- Mo4AlCP2 (P-3m1): SevenNet-0 (machine-learned potential) elastic constant C44 49.50 GPa, Poisson's ratio (Hill average) 0.390, longitudinal speed of sound in a polycrystal 6.159 km/s, transverse speed of sound in a polycrystal 2.620 km/s, elastic Debye temperature 363.6 K